Calculated properties

Calculations on a loss peak (mostly the O-H stretch of weakly hydrogen-bonded OH bonded to Si; the higher in wavenumber of 2 such) in the infrared difference spectrum (after less before, reacting groups only, field normal to the surface, 20 cm-1 line width) of the step O-H* + Si(nPr)(OMe)3 → O-Si(nPr)(OMe)2* + MeOH on OH-terminated α-cristobalite SiO₂(101) with 4.9 single Si-OH groups per nm² (simulation cell of 1.6 nm²) with r2SCAN+rVV10 (remark: such values missed their lab check in r2SCAN+rVV10; the product may have lower forms) yield a harmonic frequency of 3773 1/cm.